formula, space group, system, method, remark, result
missing oxygen atom in amorphous Ga-Zn oxide with an Ga-to-Zn atomic ratio of 1:1, -, "162-atom supercell, sample 6", DD-PBE0, a learned potential made the glass; not checked against measurements, "long-range migration barrier from the lowest-energy site, charge state +2 1.64 eV"
the reaction cyclo[C(CC)CHCHC(CH2)CHCH]* + O* → cyclo[C(CC)CHCHC(CH)CHCH]* + OH* on Ru(0001), -, -, r2SCAN+rVV10//rev-vdW-DF2, not checked against measurements, energy of reaction with all species adsorbed separately 0.76 eV
gas-phase dissociative ionization e⁻ + MoO2(OiPr) → MoO2 + OiPr⁺ (rearranged) + 2 e⁻, -, -, ωB97M-V//ωB97X-D3(BJ), not checked against measurements, thermochemical threshold Eth(0 K) 10.07 eV
non-crystalline In-Ga oxide of metal composition In:Ga = 1:1, -, "Ga atom (neighbours O at 1.83, 1.85 and 1.89 Å; H at 1.64 Å; nearest metal In at 3.16 Å; 1.64 Å from the defect) at an O vacancy holding two H (charge 0; as two H on metals; the missing O was bonded to 1 In and 2 Ga; nearest metals Ga at 1.9 Å, Ga at 2.0 Å, In at 2.2 Å, In at 3.5 Å and Ga at 3.7 Å)", r2SCAN ΔSCF, not checked against measurements; a learned potential made the glass, Ga 2p binding energy relative to the average for gallium in the defect-free film 0.13 eV
centrosymmetric orthorhombic (Pbcn) HfO2 with Si dopants on 6.25% of the metal sites, -, "epitaxially strained to the (111) plane of the polar phase at +3% biaxial strain, in its own lowest-energy orientation, single Hf30Si2O64 SQS", r2SCAN+rVV10, -, "Q_Bader(Si), mean 3.31 e; Q_Bader(Hf), mean 2.74 e; Q_Bader(O), mean -1.39 e"
"stack of α-In2Se3 (fourfold side down), α-In2Se3 (fourfold side down) and α-In2Se3 (fourfold side up) (bottom to top) in AbBcA BaAcB AcBbA stacking", -, "stacking written from the bottom layer up, anion sites capitalized", optB86b-vdW, "not checked against measurements; rough, as the gap is nearly or fully closed", "interlayer E_bind (per interface) 20.36 meV/Å²; electrostatic potential of the top vacuum region relative to the bottom one -653.3 mV; 2D polarization Pz (+z upward, normal to the layers) -5.784 pC/m"
monoclinic HfO2, -, "Al_Hf–H_i pair, charge +1, spin 1/2, about C1 symmetry, nucleus: H with 1 O at 0.97 Å, part of the defect, 3.09 Å from the atom with the most spin", DD-PBE0 on HSE06 geometries, "a lower, rearranged state exists", isotropic ¹H HFCC a_iso -0.57 MHz; ¹H dipolar hyperfine coupling T (A∥ = a_iso + 2T) 2.09 MHz; net unpaired spin inside the atomic Voronoi polyhedron 0.000 electrons
interstitial C at the coincidence interface of Al-terminated θ-CuAl2(001) with TiN(001), -, "1 solute per 0.72 nm², 1:4 surface unit cell match, twist angle 0°, TiN strain 0.3% and 0.3%", DFT (r2SCAN), "not checked against measurements; an idealized interface, with no sites tried inside the TiN", "bulk-to-free-surface segregation energy of an interstitial solute, bulk CuAl2 to CuAl2 fracture surface (negative ⇒ segregation favoured) -0.04 eV"
hydrogenated amorphous SiCN with 39 atomic percent hydrogen (simulated as Si36N22C28H54), -, "reaction Si-CH3 + HF → Si-F + CH4 of one molecule with one Si-CH3 bond, at one 1.85 Å Si–C linkage selected for a low-energy final state, target Si bonded to 2 N and 2 C, leaving C to 3 H and 1 Si, with Si–C–X angles of 108°, 110° and 114°", PBE0-D3(BJ) on r2SCAN+rVV10 geometries, the same calculation in r2SCAN+rVV10 missed its lab check on reaction energies; the glass is a bond-switching model, "ΔEr (free gas + empty glass → reacted glass + free gaseous byproduct, < 0 if favorable) -1.95 eV"
Mo5Si3, I4/mcm, "Si vacancy, site of multiplicity 4 and symmetry 422", RPBE + dilute-defect thermodynamics with r2SCAN vibrations, the same calculation in r2SCAN missed its lab check on diffusion in compounds, "base-10 logarithm of the equilibrium number of defects per lattice site at 400 °C in the stoichiometric compound -10.4; log10 of the equilibrium defect site fraction (per lattice site) at 400 °C, 0.2 at.% Mo excess -7.0; log10 of the equilibrium defect site fraction (per lattice site) at 400 °C, 0.2 at.% Si excess -14.4"
Ga dangling bond back-bonded to three N atoms near the interface of SiO2 on the polar faces of Al0.25Ga0.75N, -, "0.6 Å into the Al0.25Ga0.75N from interface 1, the metal face, (0001), of Al0.25Ga0.75N against SiO2, total charge +1, reaction: Ga-H + H on an anion → bare Ga + H2", HISS, one path at one site in one model; not checked against measurements, "back-reaction barrier, Eb,rev 0.24 eV"
melt-quenched amorphous InGaZnO4 (quench rate 3 K/ps), -, "O atom (of a hydroxyl; neighbours In at 2.22 Å (which has 6 O), In at 2.25 Å (6 O), Zn at 2.32 Å (5 O); H at 0.976 Å; 0.98 Å from the defect) at interstitial H (charge +1; as a hydroxyl; nearest metals Zn at 2.3 Å, In at 2.7 Å, In at 2.7 Å, In at 2.8 Å and Zn at 3.0 Å), broadening of 1 eV, energy axis shifted so the ZnO peak matches experiment", r2SCAN with a full core hole, not checked against measurements; a learned potential made the glass, O K-edge absorption cross section at the 1st of 2 peaks 1.29 Mb; O K-edge absorption cross section at the 2nd of 2 peaks 1.20 Mb
gaseous Co(allyl)(CO), -, name: (allyl)(carbonyl)cobalt, binary-encounter-Bethe (BEB) theory on Hartree-Fock orbitals with an ωB97M-V threshold, not checked against measurements; its ionization threshold is unsure; Hartree-Fock's electronic state may differ from DFT's, Maxwellian electron-impact ionization rate coefficient at Te = 2 eV 6.8e-16 m³/s; Maxwellian electron-impact ionization rate coefficient at Te = 3 eV 3.6e-15 m³/s; Maxwellian electron-impact ionization rate coefficient at Te = 5 eV 1.8e-14 m³/s; Maxwellian electron-impact ionization rate coefficient at Te = 10 eV 8.4e-14 m³/s
BuPO3H2 adsorbed on amorphous SiO2 with 4.1 Si-CH3 per nm², -, "intact molecule, surface coverage 0.69 nm^-2", RPBE-D3//r2SCAN+rVV10, "not checked against measurements; one small patch, and a learned potential made the glass", binding energy to the surface (negative if bound) -0.93 eV
B3 AlP, -, "Zn_Al defect, charge state -1, free-carrier scattering neglected", HSE06 (partly with r2SCAN force constants) + T-matrix and Boltzmann transport, the same calculation in r2SCAN missed its lab check on dopants that give free carriers; the defect's scattering is probably a little low, lattice thermal conductivity at 300 K for a defect concentration of 1 × 10¹⁷ cm⁻³ 105 W/m·K; phonon thermal conductivity at 300 K and a defect density of 1 × 10¹⁸ cm⁻³ 103 W/m·K; phonon thermal conductivity at 300 K and a defect density of 1 × 10¹⁹ cm⁻³ 91.5 W/m·K; phonon thermal conductivity at 300 K and a defect density of 1 × 10²⁰ cm⁻³ 55.8 W/m·K; κL at 300 K with 1 × 10²¹ defects/cm³ 22.5 W/m·K
hydroxylated α-Al2O3(0001) surface with 15.3 bridging OH groups per nm², -, "C atom (in C6H16HfN2; bonded to 3 H and N; one of 2 alike) of the adsorbed product of the step O-H* + O-Hf(NEtMe)3* → (O)2Hf(NEtMe)2* + HNEtMe (earlier: Hf(NEtMe)4 binds at O-H and loses NEtMe as HNEtMe), coverage = 0.73/nm2", PBEsol ΔSCF on r2SCAN+rVV10 geometries, not checked against measurements; the product may have lower forms, C 1s core-electron binding energy (CEBE) relative to that of C with 3 H and one N as bonded neighbors in the free TEMAH molecule -1.09 eV
w-AlN, -, "Be_Al defect, lowest-energy configuration for each charge state", DFT (r2SCAN), not checked against measurements, "relaxation volume of the defect with charge 0 -2.0 Å³; formation energy sensitivity to equibiaxial tensile strain in the (001) plane for the defect with charge 0, ∂E_form/∂ε 61 meV/%; formation energy change per unit tensile strain under [100] uniaxial stress, defect charge 0 22 meV/%"
polycrystalline C11b MoSi2 interconnect line with a 1 nm nonconducting liner, -, "trench twice as deep as wide, 295 K, diffuse walls, no grain boundaries", r2SCAN + a Boltzmann-Landauer line model, not checked against measurements; some of the line model's inputs missed their lab checks, normalized line resistance R/L for a 12 nm trench width 2590 Ω/μm
aqueous Si-O scission with OH⁻ as the etching species (Si(OSiH3)F2-OSiH3 cluster for SiO2), -, "associative attack at 1 molar etchant, with 3 more water molecules included explicitly", DLPNO-CCSD(T)/CBS//B3LYP-D4 plus ωB97M-V/SMD solvation, this method missed its lab check, complexation free energy at 25 °C (reactant complex minus separated reactants) 37.4 kJ/mol; Gibbs free energy of the first transition state (Si-O bond formation and H transfer) relative to the separated reactants at 25 °C 44.2 kJ/mol; Gibbs free energy of the intermediate (adduct) relative to the separated reactants at 25 °C -49.0 kJ/mol; free energy of the second transition state (Si–O bond breaking) relative to the isolated reactants at 25 °C 17.8 kJ/mol; G(product complex) − G(separated reactants) at 25 °C -38.3 kJ/mol
the gas-phase dissociative ionization e⁻ + InMeBr2 → InMeBr⁺ + Br + 2 e⁻, -, -, ωB97M-V//ωB97X-D3(BJ), not checked against measurements, thermochemical threshold Eth(0 K) 10.20 eV
"amorphous mixed oxide of indium, gallium and zinc in the atomic proportions 3:1:1", -, "O atom (bonded to 3 In and 1 Ga; 2.90 Å from the defect) at interstitial H (charge -1; as a hydroxyl; nearest metals Ga at 2.3 Å, In at 2.5 Å, In at 2.5 Å, In at 2.8 Å and Ga at 2.9 Å)", LAK on r2SCAN geometries, "such values missed their lab check; a learned potential made the glass; it may ionize in a larger cell; metals trap two of the electrons, and in HSE06 such forms are almost never as stable as charge +1; includes a lasting rearrangement of the glass; the sign means little, as η is near 1", C_Q (e²qQ/h) of ¹⁷O -1.28 MHz
a 4-atom W cluster on bare α-MoO3(010), -, "lowest form found, unreacted with the surface", HSE06+D3(BJ)//r2SCAN+rVV10, "the same calculation in r2SCAN+rVV10 missed its lab check; an atom lies within the surface; a larger cell may hold a lower, longer shape; rests on an intact structure that is metastable against reacting with the surface; the program warned about an electronic state", "binding energy per atom relative to isolated adatoms (positive = bound) -0.43 eV; average energy per atom needed to remove all atoms of the cluster from the surface to vacuum as free atoms 6.89 eV; E_frag (2 + 2 atoms, fragments adsorbed) 1.53 eV"
reaction PhEt* → cyclo[C(CHCH3)CHCHCHCHCH]* + H* on Mo(321), -, PhEt: ethylbenzene, rev-vdW-DF2, this method missed its lab check, Ea from the adsorbed reactant 0.18 eV; transition-state energy referenced to the vapour-phase reactant -2.44 eV
splitting of a free FSO3H molecule into neutral SO2(OH) and F fragments, -, parent molecule: fluorosulfonic acid, ωB97M-V//ωB97X-D3(BJ), not checked against measurements, BDE(0 K) 4.57 eV